First-principles data

[HSE06] Ti4CAs2N [P-3m1, no. 164]: calculated band gap Eg = 0.00 eV